{"compound": "(010) HgZn2S3 surface", "space_group": "Fdd2, no. 43", "system": "11.7 Å slab", "method": "HSE06 hybrid DFT", "theoretical smallest direct gap [eV]": 2.548}